Simulation summary

Within r2SCAN, BaSr2Ta2Si2N8 in Pca21 is found to have a ρ<sub>calc</sub> of 5.77 g/cm3, a ΔE vs. competing phases of 9 meV/atom and a cohesive energy E<sub>c</sub> of 5.96 eV per atom.
Within r2SCAN+rVV10, Ta<sub>2</sub>AgB<sub>3</sub> in Pmmn is found to have a ρ<sub>calc</sub> of 12.52 g/cm3, a ΔE vs. competing phases of 89 meV/atom, a cohesive energy E<sub>c</sub> of 7.05 eV per atom and a total density of states (TDOS) at E<sub>F</sub> of 0.28 per eV per atom.
Al<sub>4</sub>SiS<sub>8</sub> in I-4m2 was studied in r2SCAN, where its ρ<sub>calc</sub> equals 2.16 g/cm3 and its cohesive energy E<sub>c</sub> equals 4.30 eV per atom.
Within r2SCAN, Al<sub>3</sub>Si<sub>9</sub>O<sub>3</sub>N<sub>13</sub> in P6<sub>3</sub>/m is found to have a ρ<sub>calc</sub> of 3.14 g/cm3, a ΔE vs. competing phases of 28 meV/atom and a cohesive energy E<sub>c</sub> of 6.05 eV per atom.